DFT results

When Tl3ClBr2 (P-3m1) is calculated with HSE06, the computed lowest direct band-gap energy E_dir is 3.067 eV.
When Bi4Sr3BaCs4 (I-42m) ((001) plane strained biaxially by +1.6%) is calculated with r2SCAN, the computed lowest direct band-gap energy E_dir is 1.131 eV.
We ran LDA on CaHfO3 (Cmcm) and found that its computed lowest direct band-gap energy E_dir is 3.178 eV.
We ran HISS on potassium sulphate (I4/mmm) and found that its computed lowest direct band-gap energy E_dir is 3.655 eV.